Crystal  Case  Functional  Remark  Segregation energy from a substitutional site in bulk IrAl (negative if bound) (most stable site) [eV]
Cl substituting for Ir at the Σ5 (310)[001] symmetric tilt grain boundary in IrAl with the CsCl structure  area per solute atom of 0.85 nm²  DFT (r2SCAN)  not checked against measurements  -2.03